Simulation summary

[N12] CuHfP2 (P4/nmm) (remark: doubtful: it includes the strain energy of another functional's geometry): formation energy per atom = -0.86 eV per atom
[r2SCAN] AgNi2VS4 (P-42m), cadmium substituting for vanadium (Cd_V), 1 of 4 replaced: ΔE_sub = 4.43 eV
[PBEsol] La3NiIn5 (P31m), neutral missing indium atom (v_In) (9-fold site), pure-element reservoirs, 27-atom supercell: ΔEf = 1.20 eV
[HSEsol] Sc4GeTe3 (Cmmm), bromine substituting for tellurium (Br_Te) (site 2 of 2), 1 of 12 replaced: near-Fermi-level density of states (DOS, window half-width ≈ 0.4 eV) = 0.400 states/eV per atom
[BEEF-vdW] W3Ir2Ni (Amm2): near-Fermi-level density of states (DOS, window half-width ≈ 0.4 eV) = 0.745 states/eV per atom
[HSE06] ScOsGe (P-62m), neutral Os vacancy, 27-atom cell, from the pure elements (remark: doubtful: it includes the strain energy of another functional's geometry): ΔEf = 1.48 eV
[r2SCAN] TiPt6Sn (P4/mmm), Al substituting for Sn, 1 in 4: near-Fermi-level density of states (DOS, window half-width ≈ 0.4 eV) = 0.396 states/eV per atom
[PBEsol] MnCoAlB2 (Amm2), (010) surface, 10.1 Å film: near-Fermi-level density of states (DOS, window half-width ≈ 0.2 eV) = 0.689 states/eV per atom
[HSE06] Cd2Hg2Zn3Te7 (Cm), neutral cadmium-on-mercury antisite (Cd_Hg) (site 2 of 2), pure-element reservoirs, 42-atom supercell (remark: doubtful: it includes the strain energy of another functional's geometry): ΔEf = -0.62 eV
[r2SCAN] Y3Sn4 (Cmcm): formation energy per atom = -0.77 eV per atom
[HISS] In3Ga3As5Sb (Pmm2), phosphorus substituting for antimony (P_Sb), 1 of 4 replaced: calculated largest Eg near the Fermi energy = 0.910 eV, calculated HOMO-LUMO gap = 0.910 eV
[r2SCAN] La5Ru3Al2 (I2_13), iron substituting for ruthenium (Fe_Ru), 1 of 12 replaced (remark: doubtful: the moment doesn't fit the electron count, so bands are partly filled on this k-mesh): calculated HOMO-LUMO gap = 0.000 eV